DFT results

compound; space group; case; functional; D(E) averaged from about 0.4 eV below to about 0.4 eV above E_F [states/eV per atom]
Zr3NbN4; R-3m; Mo on the Nb site (Mo_Nb), substituted fraction x = 1/4; SG4; 0.350
V6RhPt; Pm-3; -; HSE03; 0.802
Ca2La3Sn3; P63/mcm; neutral Ca-site vacancy (V_Ca), supercell size: 32 atoms; SCAN+rVV10; 0.428
Ag9Cu; Pmmm; -; DFT-LDA; 0.263